Calculated properties

W (110), bare, reaction Hf(NEtMe)4 → Hf(NEtMe)3* + NEtMe* (Hf(NEtMe)4 = tetrakis(ethylmethylamido)hafnium) at a full inhibitor layer of ethanol (bound by EtOH → C2H5O* + ½ H2; 6.7 per nm²), less one molecule per cell,, lateral cell area: 1.48 nm²
functional: r2SCAN+rVV10
remark: not checked against measurements; a higher saddle may lie on the way; from a constrained structure, not a true saddle; the reference layer relaxed to a lower form
ETS − E(separated reactants): 2.69 eV
activation barrier from the adsorbed state: 3.54 eV
ΔE‡ shift of the TS level by the inhibitor (inhibited − uninhibited, best site on each): 5.96 eV

beta-silicon nitride (space group P63/m, #176), Al interstitial defect (Al_{i}), q = +3, without phonon-carrier scattering, orientational average
functional: PBEsol (partly with r2SCAN force constants) + T-matrix and Boltzmann transport
remark: the same calculation in r2SCAN missed its lab check on dopants that give free carriers; the defect's scattering is probably a little low; this method makes the pure crystal's conductivity far too high
lattice thermal conductivity (LTC) with 1 × 10^17 defects/cm^3 at T = 300 K: 163 W/m-K
phonon heat conductivity for 1 × 10¹⁸ defects per cubic centimetre at 300 K: 161 W/m-K
phonon thermal conductivity at 300 K and a defect density of 1 × 10¹⁹ cm⁻³: 146 W/m-K
lattice heat conductivity for 1 × 10²⁰ defects per cubic centimetre at 300 K: 93.6 W/m-K
lattice thermal conductivity at 300 K for a defect concentration of 1 × 10²¹ cm⁻³: 37.8 W/m-K